DFT results

hydroxyl-covered monoclinic ZrO₂(1̄11) with a bridging OH density of 4.5 × 10¹⁴ cm⁻², surface Zr atom (bonded to 6 O, and to O of the adsorbate; 1.5 Å below the adsorbate-free surface's top heavy atom) beside intact adsorbed BuPO3H2, θ = 0.75 nm⁻² / HSE06 ΔSCF on r2SCAN+rVV10 geometries (remark: its lab check passed, but had no case like this; at best metastable, as a reacted form is lower; less sure for a transition metal in a compound) / binding energy offset of the zirconium 3d5/2 photoemission peak from the substrate's own peak -0.12 eV